Simulation summary

Q: What does DD-PBE0 on HSE06 geometries give for vanadium (V, which isn't a vacancy) on Si's site in 4H-SiC (P63mc) (4H polytype, charge -1, spin 1, on the quasi-cubic site of Si, about C3v symmetry, nucleus: V with 4 C at 2.02 to 2.06 Å, part of the defect and with the most spin)?
A: The N↑ − N↓ in the atom's Voronoi cell is 1.832 electrons.

Q: What does r2SCAN+rVV10 give for the reaction I(g) → I(surface) on clean p(2×2)-reconstructed Si(100) surface with asymmetric (buckled) dimers after uptake of 13.5 I atoms/nm² (cell area 1.18 nm²) (remark: this method missed its lab check on metals; a rebuilt layer, which a real surface needn't reach)?
A: The average reaction energy from zero to this coverage is -2.10 eV.

Task: estimate the HSE06 on r2SCAN+rVV10 geometries result for Ca and Hf co-doped wurtzite AlN (8.33% and 8.33% of cation sites, respectively) ((0001) film, εxx = εyy = -3%, single SQS cell (Al40Ca4Hf4N48), lowest unconstrained switching pathway found, 48 f.u. switched) (remark: not checked against measurements).
Answer: polarization reversal barrier 86.3 meV per formula unit

Q: What does ωB97M-V with measured sublimation enthalpies give for the reaction Ir(hfac)(CO)2(g) + 15/4 O2(g) → Ir(s) + 5/2 CF2O(g) + 9/2 CO2(g) + HF(g) (hfac: hexafluoroacetylacetonate) (remark: this method missed its lab check)?
A: The reaction enthalpy at 298 K is -17.10 eV.